DFT results

Task: estimate the DFT-PBEsol result for Ca2PtAu3 (No. 166).
Answer: E_form -0.7 eV/atom

Task: estimate the r²SCAN+rVV10+SOC result for Hf4NbMoC6 (No. 12).
Answer: E_form -0.9 eV/atom

Q: What does DFT-PBEsol give for KCdIrH6 (No. 216)?
A: The E_form is -0.2 eV/atom.

Task: estimate the DFT-HSE06 result for Sr3Ca5N4Se (No. 8).
Answer: E_form -0.8 eV/atom

Task: estimate the DFT-PBEsol result for B7N6P (No. 160).
Answer: E_form -1.0 eV/atom

Q: What does SCAN+rVV10 give for Na2ZnGeTe4 (No. 82)?
A: The E_form is -0.5 eV/atom.

Q: What does DFT-r2SCAN give for Sr2MnWO6 (No. 87) (remark: not the ground state)?
A: The E_form is -2.8 eV/atom.

Task: estimate the DFT-PBEsol result for HfVGa (No. 74).
Answer: E_form -0.4 eV/atom

Q: What does WC give for CsKPdCl4 (No. 47) (remark: doubtful: it includes the strain energy of another functional's geometry)?
A: The E_form is -1.4 eV/atom.

Q: What does DFT-PBEsol give for PbZnSeTe (P3m1)?
A: The E_form is -0.3 eV/atom.

Task: estimate the SevenNet-0 (machine-learned potential) result for Ag2SiS3 (P21/c).
Answer: E_form -0.4 eV/atom

Task: estimate the mBEEF result for BeCd3SeTe3 (No. 38).
Answer: E_form -0.5 eV/atom

Q: What does DFT-HSE06 give for ZrAl2B6 (R-3m) (remark: doubtful: it includes the strain energy of another functional's geometry)?
A: The E_form is -0.3 eV/atom.

Q: What does RPA@r²SCAN give for NaCuS (No. 187)?
A: The E_form is -0.9 eV/atom.

Q: What does DFT-PBEsol give for Mg2ZnO3 (No. 15)?
A: The E_form is -2.3 eV/atom.

Q: What does r²SCAN+D3(BJ)-ATM give for YGaO3 (No. 155)?
A: The E_form is -2.9 eV/atom.

Q: What does PET-OMat-S (machine-learned potential) give for ordered Mg0.5Hg0.25Zn0.25Te0.5Se0.5 (No. 25)?
A: The E_form is -0.7 eV/atom.

Q: What does r²SCAN+SOC give for Pt2AgB (No. 65) (remark: doubtful: it includes the strain energy of another functional's geometry)?
A: The E_form is 0.0 eV/atom.

Q: What does SevenNet-l3i5 (machine-learned potential) give for MgZn2S3 (No. 36)?
A: The E_form is -1.0 eV/atom.

Task: estimate the PET-MAD-S 1.6+D3(BJ) (machine-learned potential) result for BaSiCl6 (No. 225).
Answer: E_form -1.7 eV/atom

Task: estimate the DFT (LDA) result for InMnVH6 (No. 149) (remark: doubtful).
Answer: E_form 0.0 eV/atom

Task: estimate the TPSS result for SrAu2Sn2 (No. 139).
Answer: E_form -0.5 eV/atom

Task: estimate the PET-MAD-S 1.6 (machine-learned potential) result for La6Sb2AsTe3 (No. 12).
Answer: E_form -1.8 eV/atom

Task: estimate the DFT-r2SCAN result for Zr2HgN (No. 63).
Answer: E_form -1.1 eV/atom